First-principles data

| crystal | system | functional | remark | factor by which the forward reaction is faster with hydrogen than with deuterium at 125 °C | factor by which the forward reaction is faster with hydrogen than with deuterium at 400 °C |
|---|---|---|---|---|---|
| near-interface indium dangling bond (backed by two arsenic atoms and one oxygen atom) in a stack of HfO2 on indium-terminated InAs(001) | 0.3 Å into the InAs from interface 1, the upper cation-terminated (001) face of InAs against HfO2, total charge 0, reaction: In• + H2 → In-H + H | r²SCAN + harmonic transition-state theory | one path at one site in one model; the released atom ends up bonded, not free; an end point may not be fully relaxed; only H's modes are counted; no tunnelling; not checked against measurements | 4.4 | 2.7 |
| near-interfacial V_O center in the Al2O3 (amorphous)/β-Ga2O3(-201) stack | 1.1 Å into the amorphous Al2O3 from interface 1, total charge +2, reaction: H in the O vacancy + H on a nearby anion → the vacancy + H2 | r²SCAN + harmonic transition-state theory | one path at one site in one model; the reactants have a lower arrangement; only H's modes are counted; no tunnelling; not checked against measurements | 2.7 | 1.9 |